Simulation summary

Sn3Si4C3 in R3m, no. 160
functional: GGA-PBEsol
remark: doubtful
density of states N(E) averaged over approximately EF ± 0.2 eV: 0.228 states/eV per atom

Au5Nb in Cmmm, no. 65, biaxial ε∥ = -1%, (001) plane
functional: HSE
density of states N(E) averaged over approximately EF ± 0.2 eV: 0.615 states/eV per atom
strain energy Es: 1.094 meV atom⁻¹
mean in-plane stress σ∥ (positive = tensile): -0.668 GPa